First-principles data

Al₇GaSb₄As₄ in Pmm2 by SevenNet-l3i5 (machine-learned potential) => mixing energy relative to GaAl₇As₈ and GaAl₇Sb₈ in the Pmm2 structure 36.53 meV per atom